Simulation summary

Task: estimate the MS-B86bl result for Au6AgPd intermetallic [Cmmm] (at the lattice parameters of Au6LiAg).
Answer: DOS within ~0.2 eV of EF 0.326 states/eV per atom

Task: estimate the r2SCAN result for Sc2S [P4/nmm] (+1.5% biaxial strain in the (100) plane) (remark: without LO-TO splitting).
Answer: highest Γ-point phonon frequency 338 cm^-1

Q: What does LDA give for AlTaO4 (aluminum tantalum oxide) [F-43m] (remark: doubtful: it includes the strain energy of another functional's geometry)?
A: The ΔEf is -3.12 eV/atom.

Q: What does PET-OMat-S (machine-learned potential) give for MgTiCuZn intermetallic [F-43m] (under 5 GPa) (remark: without LO-TO splitting)?
A: The highest Γ-point phonon frequency is 302 cm^-1.

Task: estimate the revTPSS result for ScGaAl3N5 (scandium gallium aluminum nitride) [Imm2] (remark: doubtful: it includes the strain energy of another functional's geometry).
Answer: ΔEf -1.22 eV/atom

Task: estimate the HSE06 result for In2GaAs3 (indium gallium arsenide) [P3m1] (at the lattice parameters of In2GaP3).
Answer: calculated lowest direct bandgap 0.917 eV

Q: What does HSE06 give for Al2GeTe [I-42d]?
A: The calculated Eg is 1.63 eV.

Q: What does PBEsol give for CaGa3 [Pm-3m] (remark: without LO-TO splitting)?
A: The highest Γ-point phonon frequency is 233 cm^-1.

Task: estimate the r2SCAN result for GaAlNP [P3m1].
Answer: lowest optical phonon frequency at Γ (imaginary shown as negative) 73.69 cm^-1

Task: estimate the MACE-MPA-0 (machine-learned potential) result for V5Ni intermetallic [P-1].
Answer: highest Γ-point phonon frequency of the simulation cell 262.8 cm^-1

Task: estimate the PBEsol result for Hf2Nb2N3 (hafnium niobium nitride) [Imm2].
Answer: electrical resistivity at 300 K 38.1 micro-ohm cm

Task: estimate the r2SCAN+SOC result for chalcopyrite ZnGeSb2 (remark: doubtful: it includes the strain energy of another functional's geometry).
Answer: ΔEf -0.05 eV/atom